Calculated properties

crystal & space group & case & theory & remark & formation energy [eV] \\
\hline
SrCa5Zn6 & C2/m, no. 12 & neutral Ca vacancy (V_{Ca}) (site 3 of 3), 36-atom supercell, elemental reference states & HSE & doubtful: it includes the strain energy of another functional's geometry & 1.62 \\